We ran DFT (PBE) on a neutral O vacancy defect in fluorite CeO2 (24-atom supercell, Ce-rich conditions) and found that its energy of formation is -1.69 eV.